First-principles data

Q: What does r2SCAN give for SnGa2Mn2 [P-3m1]?
A: The density of states within about 0.2 eV of the Fermi energy is 0.794 states/eV per atom, the spin polarization ratio near the Fermi energy is -66.30 % and the maximum atom-resolved spin moment is 3.255 μ_B.

Task: estimate the MACE-MPA-0 (machine-learned potential) result for Al3InO6 [Cm].
Answer: K_0 161 GPa